Simulation summary

α-cristobalite SiO2(101) surface with 4.9 single silanol groups per nm², C atom (bonded to H, 2 C and Mg; one of 7 alike) of intact adsorbed MgCp2, at a coverage of 0.61/nm² by PBEsol ΔSCF on r2SCAN+rVV10 geometries (remark: not checked against measurements; partly dissociated, with a bond stretched by over 18%) -> core-level C 1s binding-energy shift (relative to C bonded to H, 2 C and Mg in gaseous MgCp2) -0.53 eV